With MS-PBEl, we obtain for ordered VSe<sub>1.75</sub>S<sub>0.25</sub> [P3m1, no. 156] (magnetic ordering: ferromagnetic) a density of states within about 0.4 eV of the Fermi level of 0.449 states/eV per atom, a spin polarisation near the Fermi level of 65.35 % and a largest spin moment on one atom of 1.335 μB.